Computed values

r²SCAN-L gives MgTa3B8 (space group P6/mmm) (remark: doubtful: it includes the strain energy of another functional's geometry) an E_form of -0.5 eV atom⁻¹.